Simulation summary

We ran DFT (r2SCAN) on intermetallic V6W5Mn in Immm, No. 71 and found that its nearest neighbours (V–Mn) is 2.63 Å and its nearest neighbours (V–W) is 2.63 Å.

When B in Pnnm is calculated with DFT (r2SCAN), the electron mass (along c) is 0.25 m_e, the electron mass (along b) is 1.1 m_e and the electron mass (along a) is 1.3 m_e. Experiment gives B (β-rhombohedral, R-3m) an electron mass of 4.5 m_e.